Calculated properties

MgIr8, (110) film, about 12 Å thick ({100} on the underlying cubic axes), with Pt for the outermost Ir
functional: SG4
vacuum work function: 5.26 eV

trigonal HfS₂Se₂Sn (space group P-3m1), Ga(Sn) center, 1 in 4
functional: SevenNet-l3i5+D3(BJ) (machine-learned potential)
substitution energy: 0.21 eV

hexagonal Bi₃Ga₃Sc₁₀ (space group P-62m)
functional: DFT-r2SCAN
unit-cell parameter a: 8.286 Å
c: 6.087 Å

MoMn2B4 (space group Immm)
functional: DFT-HSE06
remark: doubtful: it includes the strain energy of another functional's geometry
formation energy from the elements: -0.23 eV per atom